Relaxed structures from a DFT study of F on O's site in TiO2 (P42/mnm)

They can include metastable forms and reference structures, such as a clean host or a free molecule. Learned potentials proposed many of the starting structures, and made any amorphous part.

A periodic cell (FO95Ti48, net moment 1 μB), relaxed in HSE06:
144
Lattice="0 9.1924 8.8595 9.1924 0 -8.8595 0 9.1924 -8.8595" pbc="T T T"
O 7.787 7.789 -14.772
O 8.303 5.492 -13.292
Ti 6.949 6.956 -13.275
O 5.491 8.304 -13.29
O 8.28 10.074 -13.3
Ti 6.882 11.413 -13.323
O 7.78 7.781 -11.812
Ti 4.584 9.198 -11.847
O 6.004 10.597 -11.81
O 7.793 12.383 -11.808
Ti 9.172 13.795 -11.846
Ti 6.818 6.814 -10.352
Ti 6.898 11.555 -10.369
O 8.291 5.49 -10.331
O 5.489 8.291 -10.331
O 3.708 10.088 -10.33
O 8.313 10.085 -10.324
O 5.496 12.898 -10.335
O 8.3 14.686 -10.332
O 7.784 3.19 -8.862
O 5.999 5.999 -8.855
O 3.188 7.787 -8.863
O 7.774 7.774 -8.855
Ti 4.64 9.21 -8.892
O 6.006 10.59 -8.857
O 7.788 12.381 -8.86
Ti 9.059 9.052 -8.841
Ti 4.58 13.764 -8.813
Ti 9.161 18.35 -8.82
O 8.296 0.891 -7.388
Ti 6.902 2.317 -7.413
O 5.505 3.713 -7.371
O 3.712 5.505 -7.374
O 8.289 5.489 -7.379
Ti 2.353 6.862 -7.41
O 0.886 8.3 -7.386
O 5.487 8.291 -7.38
O 3.706 10.084 -7.38
O 8.302 10.083 -7.389
Ti 6.921 11.485 -7.422
O 5.495 12.899 -7.394
O 8.3 14.679 -7.378
Ti 6.888 16.083 -7.36
Ti 6.875 6.856 -7.342
Ti 2.317 11.501 -7.309
O 5.995 1.41 -5.907
O 3.208 3.209 -5.88
O 7.792 3.187 -5.905
Ti 9.178 4.555 -5.937
O 1.412 5.994 -5.907
O 6.005 6.005 -5.896
O 3.189 7.79 -5.905
O 7.78 7.781 -5.907
Ti 0.043 9.2 -5.899
Ti 4.562 9.17 -5.942
O 1.399 10.592 -5.927
O 6.002 10.598 -5.907
O 3.197 12.391 -5.933
O 7.795 12.38 -5.912
Ti 4.634 13.813 -5.867
Ti 9.148 13.763 -5.944
O 6.004 15.198 -5.919
Ti 4.673 4.631 -5.848
Ti 2.232 6.872 -4.463
Ti 6.845 11.455 -4.465
O 3.699 0.894 -4.419
O 0.893 3.701 -4.418
O 5.496 3.714 -4.426
O 3.714 5.495 -4.426
O 8.299 5.497 -4.424
Ti 6.966 6.967 -4.413
O 0.883 8.281 -4.444
O 5.496 8.3 -4.423
O 3.706 10.081 -4.431
O 8.302 10.089 -4.431
Ti 2.304 11.491 -4.374
O 0.887 12.9 -4.43
O 5.507 12.908 -4.448
O 3.717 14.7 -4.444
Ti 2.303 2.308 -4.307
O 3.196 3.198 -2.951
Ti 0.007 4.594 -2.988
O 1.403 6.006 -2.952
Ti 4.601 9.179 -2.987
O 1.368 10.562 -3.039
O 5.999 10.605 -2.959
O 3.235 12.43 -3.039
O 1.407 15.196 -2.959
O 6.003 15.197 -2.961
Ti 4.601 4.634 -2.934
O 6.005 6.007 -2.943
O 3.19 7.795 -2.949
O 7.795 7.797 -2.95
Ti 0.005 9.222 -2.906
Ti 9.156 9.215 -2.925
O 7.787 12.392 -2.948
Ti 4.56 13.813 -2.934
O 3.193 16.985 -2.948
O 0.894 3.71 -1.47
O 3.702 5.499 -1.478
Ti 2.347 6.924 -1.505
O 0.892 8.313 -1.465
O 5.492 8.302 -1.473
O 3.704 10.083 -1.473
O 8.293 10.088 -1.484
Ti 2.323 11.517 -1.537
Ti 6.919 11.544 -1.514
O 0.889 12.898 -1.473
O 5.483 12.896 -1.477
O 3.701 14.677 -1.477
Ti 2.303 16.151 -1.507
O 0.891 17.491 -1.483
Ti 2.279 2.272 -1.384
Ti 6.853 6.856 -1.449
O 1.402 1.403 -0.008
O 3.196 3.196 -0.001
Ti 0.032 4.636 -0.035
O 1.397 6.007 0.003
O 6 6.002 -0.001
O 3.187 7.789 -0.001
O 7.786 7.788 0
Ti 4.625 9.25 -0.038
O 5.994 10.602 0.006
Ti 4.557 13.737 0.019
Ti 0.054 13.815 -0.038
O 1.407 15.189 0.004
F 1.38 10.573 0.056
O 3.208 12.4 0.078
Ti 2.315 6.9 1.444
O 0.891 3.707 1.478
O 3.704 5.497 1.464
O 0.89 8.303 1.472
O 5.485 8.301 1.481
O 3.694 10.096 1.48
O 0.902 12.888 1.479
Ti 2.397 11.592 1.601
O 3.187 7.795 2.947
Ti 4.568 9.154 2.916
O 1.405 6.003 2.952
Ti 0.083 9.261 2.963
O 1.412 10.606 2.961
Ti 2.233 6.874 4.4
O 0.896 8.303 4.424
O 1.402 10.597 5.919

A periodic cell (FO95Ti48, charge +1), relaxed in HSE06:
144
Lattice="0 9.1924 8.8595 9.1924 0 -8.8595 0 9.1924 -8.8595" pbc="T T T"
O 7.79 7.792 -14.768
O 8.301 5.493 -13.295
Ti 6.974 6.941 -13.291
O 5.491 8.302 -13.292
O 8.302 10.088 -13.281
Ti 6.869 11.417 -13.298
O 7.781 7.778 -11.809
Ti 4.623 9.176 -11.819
O 6 10.597 -11.814
O 7.789 12.388 -11.805
Ti 9.137 13.826 -11.806
Ti 6.927 6.809 -10.37
O 8.292 5.492 -10.334
O 5.488 8.298 -10.337
O 3.704 10.089 -10.336
O 8.307 10.086 -10.327
Ti 6.915 11.561 -10.338
O 5.488 12.9 -10.331
O 8.301 14.68 -10.336
O 7.787 3.19 -8.86
Ti 4.629 4.607 -8.857
O 5.993 5.992 -8.86
O 3.191 7.787 -8.861
O 7.772 7.775 -8.859
Ti 9.066 9.065 -8.857
Ti 4.673 9.168 -8.864
O 1.413 10.6 -8.859
O 6.003 10.591 -8.856
O 3.194 12.382 -8.858
O 7.783 12.384 -8.859
Ti 4.576 13.764 -8.857
Ti 9.158 18.33 -8.859
O 8.3 0.892 -7.381
Ti 6.929 2.27 -7.387
O 5.486 3.706 -7.38
O 3.701 5.488 -7.385
O 8.289 5.491 -7.382
Ti 2.343 6.844 -7.384
O 0.887 8.304 -7.379
O 5.487 8.293 -7.383
O 3.7 10.086 -7.381
O 8.304 10.085 -7.394
Ti 2.329 11.436 -7.407
Ti 6.902 11.469 -7.398
O 5.485 12.896 -7.385
O 8.296 14.679 -7.381
Ti 6.857 16.06 -7.384
Ti 6.908 6.831 -7.34
O 6.005 1.407 -5.904
O 3.2 3.206 -5.898
O 7.789 3.193 -5.908
Ti 9.166 4.55 -5.908
Ti 4.682 4.605 -5.878
O 1.41 6.003 -5.904
O 6 6.002 -5.902
O 3.195 7.788 -5.908
O 7.776 7.78 -5.911
Ti 0.026 9.148 -5.915
Ti 4.555 9.146 -5.908
O 1.403 10.598 -5.908
O 6.002 10.598 -5.907
O 3.186 12.381 -5.906
O 7.79 12.384 -5.912
Ti 9.126 13.744 -5.914
Ti 4.639 13.788 -5.898
O 6.002 15.197 -5.913
Ti 2.265 11.521 -4.509
O 5.49 3.71 -4.43
O 3.708 5.49 -4.427
O 8.298 5.495 -4.426
Ti 2.237 6.848 -4.435
Ti 6.936 6.976 -4.419
O 0.894 8.304 -4.428
O 5.489 8.305 -4.425
O 3.695 10.085 -4.43
O 8.3 10.09 -4.432
Ti 6.844 11.433 -4.433
O 0.891 12.892 -4.435
O 5.486 12.903 -4.433
O 3.707 14.685 -4.431
Ti 2.322 2.275 -4.348
O 3.189 3.187 -2.954
Ti 0.037 4.561 -2.967
Ti 4.592 4.651 -2.951
O 1.402 6.003 -2.955
O 7.786 7.797 -2.95
Ti 4.549 9.213 -2.966
O 5.995 10.603 -2.956
O 3.196 12.402 -2.962
Ti 4.604 13.879 -2.974
O 1.401 15.199 -2.958
O 6.002 15.194 -2.957
O 3.191 16.984 -2.951
O 5.999 6.01 -2.947
O 3.188 7.797 -2.944
Ti 9.149 9.224 -2.938
Ti 0.042 9.284 -2.934
O 1.412 10.614 -2.94
O 7.786 12.389 -2.95
Ti 2.369 11.616 -1.573
O 0.894 3.707 -1.476
O 3.703 5.491 -1.474
Ti 6.814 6.92 -1.469
Ti 2.324 6.959 -1.472
O 0.89 8.31 -1.465
O 5.485 8.304 -1.474
O 3.693 10.105 -1.473
O 8.301 10.086 -1.48
Ti 6.905 11.569 -1.489
O 0.906 12.895 -1.47
O 5.487 12.899 -1.476
O 3.703 14.684 -1.48
Ti 2.331 16.147 -1.485
O 0.889 17.497 -1.479
Ti 2.339 2.237 -1.45
Ti 0.069 4.589 -0.001
O 1.399 6.003 0.002
O 5.996 6.005 0.001
O 3.186 7.789 -0.001
O 7.782 7.788 0.001
Ti 4.612 9.269 0.005
F 1.385 10.583 0
O 5.997 10.598 0.003
O 3.174 12.369 0.001
Ti 0.043 13.832 -0.008
O 1.401 15.196 0.004
O 0.89 3.706 1.476
O 3.7 5.489 1.472
Ti 2.322 6.866 1.47
O 0.887 8.31 1.466
O 5.481 8.302 1.476
O 3.694 10.1 1.474
O 0.904 12.89 1.473
Ti 2.379 11.604 1.574
O 3.189 7.793 2.947
Ti 4.556 9.137 2.945
Ti 0.084 9.244 2.936
O 1.414 10.609 2.941
O 1.403 6.005 2.952
Ti 2.215 6.878 4.43
O 0.892 8.305 4.421
O 3.696 10.087 4.431
O 0.89 12.89 4.433
O 1.405 10.597 5.908

A periodic cell (FO95Ti48, charge +1), relaxed in HSE06:
144
Lattice="0 9.1924 8.8595 9.1924 0 -8.8595 0 9.1924 -8.8595" pbc="T T T"
O 7.784 7.792 -14.769
Ti 6.956 6.951 -13.295
O 8.299 10.086 -13.282
Ti 6.862 11.412 -13.302
O 7.776 7.777 -11.809
Ti 4.616 9.162 -11.825
O 5.997 10.595 -11.814
O 7.788 12.384 -11.805
Ti 9.183 13.764 -11.827
Ti 6.91 6.821 -10.373
O 8.288 5.491 -10.333
O 5.486 8.294 -10.337
O 3.7 10.087 -10.335
O 8.305 10.083 -10.328
Ti 6.904 11.555 -10.343
O 5.485 12.896 -10.332
O 8.293 14.681 -10.336
O 7.782 3.188 -8.86
Ti 4.622 4.608 -8.856
O 5.989 5.99 -8.86
O 3.187 7.783 -8.861
O 7.768 7.773 -8.859
Ti 9.062 9.063 -8.857
Ti 4.675 9.185 -8.859
O 1.409 10.598 -8.859
O 6 10.589 -8.857
O 3.19 12.38 -8.859
O 7.78 12.38 -8.861
Ti 4.572 13.763 -8.856
Ti 9.153 18.332 -8.859
O 8.296 0.89 -7.382
Ti 6.929 2.275 -7.394
O 5.482 3.704 -7.38
O 3.698 5.487 -7.386
O 8.286 5.488 -7.382
Ti 2.355 6.859 -7.387
O 0.884 8.301 -7.38
O 5.484 8.293 -7.384
O 3.698 10.084 -7.381
O 8.301 10.084 -7.395
Ti 2.307 11.455 -7.409
Ti 6.921 11.483 -7.398
O 5.483 12.896 -7.386
O 8.298 14.673 -7.384
Ti 6.805 16.114 -7.385
Ti 6.907 6.825 -7.342
O 5.998 1.404 -5.905
O 3.194 3.206 -5.898
O 7.787 3.189 -5.909
Ti 9.17 4.542 -5.905
Ti 4.679 4.601 -5.878
O 1.404 5.999 -5.904
O 5.998 5.999 -5.902
O 3.192 7.784 -5.908
O 7.775 7.776 -5.911
Ti 0.026 9.148 -5.915
Ti 4.562 9.156 -5.918
O 1.401 10.594 -5.908
O 5.999 10.594 -5.906
O 3.184 12.378 -5.906
O 7.785 12.382 -5.912
Ti 4.641 13.786 -5.899
Ti 9.105 13.788 -5.926
O 5.997 15.197 -5.912
Ti 2.325 11.456 -4.509
O 5.486 3.707 -4.431
O 3.705 5.488 -4.427
O 8.297 5.49 -4.427
Ti 2.232 6.845 -4.438
Ti 6.962 6.946 -4.422
O 0.89 8.302 -4.43
O 5.488 8.299 -4.424
O 3.691 10.085 -4.435
O 8.297 10.087 -4.432
Ti 6.84 11.43 -4.439
O 0.885 12.891 -4.43
O 5.483 12.901 -4.434
O 3.704 14.683 -4.431
O 8.295 14.685 -4.436
O 5.485 17.494 -4.432
Ti 2.279 2.31 -4.347
O 3.185 3.185 -2.954
Ti 0.019 4.555 -2.962
Ti 4.586 4.65 -2.951
O 1.398 6.002 -2.955
O 7.787 7.791 -2.951
Ti 4.602 9.143 -2.951
O 5.994 10.6 -2.957
O 3.198 12.394 -2.962
Ti 4.598 13.878 -2.974
O 1.399 15.195 -2.957
O 5.998 15.193 -2.957
O 3.187 16.982 -2.95
O 5.999 6.004 -2.947
O 3.186 7.792 -2.946
Ti 9.141 9.221 -2.939
Ti 0.037 9.283 -2.935
O 1.411 10.608 -2.941
O 7.782 12.388 -2.949
Ti 2.384 11.593 -1.574
Ti 2.342 2.227 -1.452
O 0.888 3.707 -1.477
O 3.698 5.487 -1.475
Ti 6.887 6.837 -1.468
Ti 2.31 6.95 -1.478
O 0.887 8.306 -1.466
O 5.478 8.305 -1.477
O 3.691 10.101 -1.471
O 8.298 10.082 -1.481
Ti 6.891 11.563 -1.492
O 0.904 12.89 -1.475
O 5.484 12.896 -1.476
O 3.7 14.681 -1.481
Ti 2.32 16.145 -1.488
O 0.886 17.495 -1.479
Ti 0.059 4.597 -0.011
O 1.396 6.001 0.002
O 5.993 6.002 -0.001
O 3.183 7.786 0
O 7.779 7.785 0
Ti 4.607 9.263 -0.02
F 1.381 10.581 -0.001
O 5.994 10.596 0.004
O 3.17 12.368 0
Ti 0.053 13.833 0.004
O 1.399 15.192 0.001
O 0.89 3.701 1.475
O 3.697 5.487 1.47
Ti 2.327 6.872 1.466
O 0.884 8.308 1.466
O 5.479 8.298 1.476
O 3.687 10.101 1.474
O 0.901 12.889 1.47
Ti 2.371 11.607 1.573
O 3.185 7.792 2.945
Ti 0.084 9.239 2.937
O 1.409 10.609 2.941
O 1.401 6.001 2.952
Ti 4.516 9.18 2.955
Ti 2.21 6.87 4.425
O 0.889 8.303 4.42
O 3.693 10.083 4.429
O 0.889 12.887 4.437
O 1.401 10.595 5.909
